Calculated properties

When Au1 Y1 Zn1 (No. 62) is calculated with PBEsol, the formation energy per atom is -0.71 eV atom⁻¹.
When MnPt9Au2 (P4/mmm) (-1.5% biaxial strain in the (100) plane) is calculated with r2SCAN (remark: doubtful: the run may have ended in a false, metastable or unconverged electronic or spin state), the magnetization M is 0.02 μ_B/atom.
When Bi2 O4 Sr1 (No. 12) is calculated with PET-OMAD-S+D3(BJ) (machine-learned potential), the V/N is 16.5 Å^3/atom.
We ran HSE06 on La2Fe2SiGe3 (P-1) (remark: doubtful: it includes the strain energy of another functional's geometry) and found that its E − E(Pm ordering) is 73.62 meV atom⁻¹.
When CsCuSe (P63/mmc) (on the lattice of TlCuSe) is calculated with BEEF-vdW, the B0 is 60 GPa.
When MgCd3Zn2S6 (P3m1) (-3% biaxial strain in the (11-20) plane) is calculated with revM06, the theoretical direct gap Eg,dir is 3.976 eV.
We ran PBEsol on Fe1 La1 Pt1 Sc1 Zn4 (No. 38) and found that its V/N is 17.6 Å^3/atom.
We ran r2SCAN on La1 N2 O2 Si1 Y1 (No. 156) (on the lattice of LaYCN2O2) (remark: doubtful) and found that its orientationally averaged effective hole mass (harmonic average) is 2.298 m_0.
We ran HSE06 on As7 B3 Ga4 (No. 146) and found that its V/N is 18.4 Å^3/atom.
When Mo1 Pt3 (No. 47) is calculated with MACE-MPA-0 (machine-learned potential), the formation energy per atom is -0.26 eV atom⁻¹.
When Ge1 Hg1 Sr2 (No. 123) (P4/mmm order with 67% unlike pairs) is calculated with LDA, the V/N is 27.4 Å^3/atom.
We ran PBEsol on O8 U3 (No. 162) (remark: doubtful) and found that its average DOS within approximately ±0.4 eV of the Fermi level is 1.004 states/eV per atom and its near-EF spin polarization is 62.76 %.
We ran vdW-DF-cx on Ag1 Bi1 Te2 (No. 123) and found that its formation energy per atom is 0.03 eV atom⁻¹.
We ran r2SCAN+SOC on Ga2 Lu3 Ru1 Zn3 (No. 189) and found that its average DOS within approximately ±0.2 eV of the Fermi level is 0.804 states/eV per atom.
We ran SevenNet-l3i5 (machine-learned potential) on Fe4 Ni1 Pd3 (No. 139) (-1.6% biaxial strain in the (001) plane) and found that its V/N is 13.1 Å^3/atom.
We ran r2SCAN on Ir4 S3 Sb4 Se1 (No. 146) (remark: doubtful) and found that its effective mass of electrons is 0.98 m_0.